Computed values

Mg₅RhAu₆ in Immm
functional: r²SCAN
Fermi-level DOS projected onto Rh 4d orbitals (per eV per Rh atom): 0.88
Fermi-level DOS projected onto Au 5d orbitals (per eV per Au atom): 0.059

MoFeAs in Pnma
functional: r²SCAN
Fermi-level DOS projected onto Mo 4d orbitals (per eV per Mo atom): 0.90
Fermi-level DOS projected onto Fe 3d orbitals (per eV per Fe atom): 0.49
Fermi-level DOS projected onto As 4s orbitals (per eV per As atom): 0.017
Fermi-level DOS projected onto As 4p orbitals (per eV per As atom): 0.059

La₄Pd₅Au₂ in P2/m
functional: r²SCAN
Fermi-level DOS projected onto La 5d orbitals (per eV per La atom): 0.56
Fermi-level DOS projected onto La 4f orbitals (per eV per La atom): 0.053
Fermi-level DOS projected onto Pd 4d orbitals (per eV per Pd atom): 0.10
Fermi-level DOS projected onto Au 5d orbitals (per eV per Au atom): 0.048

Ca₂MgIr₂ in C2/c
functional: r²SCAN
Fermi-level DOS projected onto Ca 3d orbitals (per eV per Ca atom): 0.23
Fermi-level DOS projected onto Ir 5d orbitals (per eV per Ir atom): 0.57